Simulation summary

Formula	Space group	Method	Remark	Highest optical phonon frequency at Γ [cm⁻¹]
Ag3Rh3Ni6Al4	Cm	MACE-MPA-0 (machine-learned potential)	without LO-TO splitting	316
TiIr4Ge3	No. 139	HISS	without LO-TO splitting	284
Ga2AlP2As	No. 139	PBEsol	without LO-TO splitting	268
YMnC	No. 131	PET-OMat-S (machine-learned potential)	not the ground state; without LO-TO splitting	656
HfTiS2Se2	No. 164	rev-vdW-DF2	without LO-TO splitting	333
WMnFeGa	No. 216	r2SCAN	without LO-TO splitting	321
RbTlHg2Sb2	P-3m1	vdW-DF2	without LO-TO splitting	99
ZrNbMnFe	F-43m	PET-OMat-S (machine-learned potential)	without LO-TO splitting	231